Simulation summary

* TiVSi4 (space group Amm2), (010) surface, 7.0 Å film: DFT (PBEsol) DOS within ~0.2 eV of E_F 0.526 states/eV per atom